formula & system & method & remark & highest temperature of the ALD window (scanned from 50 to 400 °C) [°C] \\
\hline
Rh thermal ALD on Rh(111) with Rh(acac)(CO)$_2$ as the precursor and N$_2$O as the co-reactant & doses: 10 Pa for 2 s then 100 Pa for 10 s, with 5 s purges, acac: acetylacetonate & a mean-field microkinetic model on r2SCAN+rVV10//rev-vdW-DF2 (worse than guessing on published processes) & this model missed its lab check; the model has no sink for the precursor's carbon, so any that stays limits growth; no sign that the precursor is stable; the slab's lower magnetic state isn't used & 325 \\
thermal ALD of Ru on Ru(0001) from Ru(dmpd)2, then O2, then CH3OH & doses: 10 Pa for 2 s then 100 Pa for 10 s then 100 Pa for 10 s, with 5 s purges, dmpd: 2,4-dimethylpentadienyl & a mean-field microkinetic model on optB88-vdW//rev-vdW-DF2 (worse than guessing on published processes) & this model missed its lab check; the model has no sink for the precursor's carbon, so any that stays limits growth; no sign that the precursor is stable & 400 \\